DFT results

Calculations on the 13 O atoms (those within 4 Å of the defect) at an O vacancy holding one H (charge -1; as H on metal; the missing O was bonded to 1 In, 1 Ga and 1 Zn; nearest metals Zn at 1.5 Å, Ga at 1.9 Å, In at 2.2 Å, Zn at 2.7 Å and In at 3.1 Å) in a-InGaZnO4 (low density, 5.24 g/cc) with r2SCAN meta-GGA (remark: not checked against measurements; a learned potential made the glass; metals trap two of the electrons, and in HSE06 such forms are almost never as stable as charge +1; without the cell's charged background, about 0.2 eV higher per unit of positive charge) yield a mean initial-state O 1s binding-energy shift (relative to the same atoms without the defect) of -0.22 eV.